[r²SCAN on r²SCAN+rVV10 geometries] OH-terminated α-cristobalite SiO2(101) bearing 4.9 single Si–OH groups per square nanometer, N atom (in C6H19N3Sb; bonded to 2 C and Sb) of reacted Sb(NMe2)3 (turned into C6H19N3Sb (with H from the slab, on O)), at a coverage of 0.61/nm² (remark: other products may be lower; less sure, as electrons probably drifted into a level that the hole pulls down): Bader charge of N with the core hole (hole charge included) = -1.20 e, number of electrons gained by the adsorbate on core-hole formation from Bader analysis, which overestimates the charge transfer = 0.11
[DD-PBE0 on HSE06 geometries] diamond cubic Si [#227], H at an interstitial site (H_{i}), charge 0, spin 1/2, about D3d symmetry, nucleus: Si with 4 Si at 2.36 Å, 6.64 Å from the atom with the most spin, mean of 2 alike (remark: this charge is never the stable one; probably depends on the cell's size; the isotropic part lacks core polarization): isotropic HFCC of ²⁹Si = -7.76 MHz, silicon-29 dipolar hyperfine coupling constant (A∥ − A_iso)/2 = -0.04 MHz
[HSE06 on r²SCAN geometries] InGaZnO4 in the amorphous phase, Ga atom (bonded to 4 O; 3.49 Å from the defect) at an O vacancy (charge 0; the missing O was bonded to 1 In and 3 Zn; nearest metals In at 1.6 Å, Zn at 1.8 Å, Zn at 2.2 Å, Zn at 2.6 Å and In at 3.2 Å) (remark: such values missed their lab check; a learned potential made the glass): ⁷¹Ga quadrupole coupling constant (C_Q) = 20.1 MHz
[ωB97M-V//ωB97X-D3(BJ)] the gas-phase dissociative electron attachment e⁻ + CoF(OH) → CoF + OH⁻ (remark: not checked against measurements; a ground state's spin is unsure; spin-contaminated): thermodynamic threshold (T = 0 K) = 2.51 eV
[r2SCAN] oxygen grain boundary diffusion in fcc rhodium at the Σ9 (114)[1-10] symmetric tilt GB (remark: this method missed its lab check): Em(O_i) along [1-10] = 1.03 eV, Em(O_i) along [22-1] = 1.88 eV
[r²SCAN+rVV10] initially adsorbate-free β-Ga2O3(010) surface in a rearranged configuration, at an adsorbed HF loading of 2.9/nm², surface unit cell of 1.37 nm² (remark: a rebuilt layer, which a real surface needn't reach): mean Bader charge of added H bonded to 1 O = 0.63 e, d(H-O), mean for added H bonded to 1 O = 0.980 angstrom
[a collision-limit estimate on ωB97M-V//PBE0-D3(BJ)] gas-phase reaction GeF4(NHMe2) → GeF4 + HNMe2 (remark: not checked against measurements): log10 of the upper-bound first-order rate constant (s⁻¹) in the high-pressure limit at 200 °C = 7.9, log10 of the upper-bound first-order rate constant (s⁻¹) in the high-pressure limit at 300 °C = 9.7, log10 of the upper-bound first-order rate constant (s⁻¹) in the high-pressure limit at 400 °C = 10.9
[rev-vdW-DF2] CH3* + SiCl3* formation from SiCl3CH3* on the (210) plane of TiSi with a terminating Si layer (unit cell edges b < c < a) (remark: not checked against measurements): reaction energy at infinite separation of the adsorbed species = -0.61 eV
[r²SCAN-D4/SMD//B3LYP-D4] aqueous cleavage of the Si-N bond of Si(NH2)2F-NHSiH3 (a cluster model of silicon nitride) by NH2OH (by its O), associative attack at 1 molar etchant, with 3 more water molecules included explicitly (remark: this method missed its lab check): G_rel of the product complex (25 °C, reference: infinitely separated reactants) = -37.2 kJ/mol
[PBEsol ΔSCF on r²SCAN+rVV10 geometries] clean Cu(111), Ru atom (in C8H8O2Ru; bonded to 6 C, and to 3 Cu of the surface) of reacted tricarbonyl(1,3-cyclohexadiene)ruthenium (split into C8H8O2Ru (on Cu) and CO (on Cu)), at a coverage of 1.14/nm² (remark: not checked against measurements; other products may be lower; less sure for a transition metal in a compound): core-level Ru 3d5/2 binding-energy shift (relative to Ru bonded to 7 C in gaseous Ru(chd)(CO)3, after adding the adsorbate-free surface's work function) = -1.92 eV
[r²SCAN + Boltzmann transport with a constant mean free path] Zr3O [#155], r²SCAN geometry (remark: this method missed its lab check; the bands' parts of the mean Hall coefficient nearly cancel, so unequal scattering could change even its sign; so anisotropic that a polycrystal's value can lie far from the mean): ordinary RH (B ∥ a, B → 0, 295 K) = -5.20 ×10⁻¹⁰ m³/C, low-field ordinary Hall coefficient RH at 295 K for B ∥ c = 2.37 ×10⁻¹⁰ m³/C, direction-averaged ordinary low-field Hall coefficient RH at 295 K (negative for electrons) = -2.68 ×10⁻¹⁰ m³/C
[r²SCAN+rVV10] polar o-Hf0.5Zr0.5O2 co-doped on the cation sublattice with In (6.25%) and Ta (6.25%), relaxed lattice parameters and positions (zero stress), one Hf14Zr14In2Ta2O64 SQS, no configurational averaging (remark: not checked against measurements): BH = 213 GPa, shear modulus (Voigt–Reuss–Hill average) = 112 GPa